DFT results

[r²SCAN] cubic aluminum nitride (F-43m), Au_{Al}, 1 in 16: cell parameter a = 4.407 Å, average of the 4 shortest interatomic distances from the doping site = 2.167 Å, change in average atomic volume = 2.585 %